Calculated properties

gaseous tBu, name: tert-butyl radical / binary-encounter-Bethe (BEB) theory on G0W0 levels//ωB97X-D3(BJ) (remark: not checked against measurements) / ⟨σ<sub>ion</sub> v⟩ for Maxwellian electrons at kT_e = 2 eV: 4.3e-16 m³/s / ⟨σ<sub>ion</sub> v⟩ for Maxwellian electrons at kT_e = 3 eV: 2.7e-15 m³/s / ⟨σ<sub>ion</sub> v⟩ for Maxwellian electrons at kT_e = 5 eV: 1.6e-14 m³/s / ⟨σ<sub>ion</sub> v⟩ for Maxwellian electrons at kT_e = 10 eV: 8.3e-14 m³/s